Computed values

crystal	symmetry	functional	calculated band-gap energy [eV]
SnBrCl	P63mc	optB86b-vdW	2.72
PbSnO2	Pmma	DD-r2SCANH with spin-orbit coupling	1.18
tetragonal Os₅Ta₂SiB₂	P4/mbm	PBE	0.00
rhombohedral Bi₂Ba₅O₉Cl₂	R32	HSE06	2.02